At the GGA-PBEsol level, Ni2AuAg [#25] (under uniaxial strain of -1% in the [100] direction) shows a net magnetization of 0.16 μB/atom.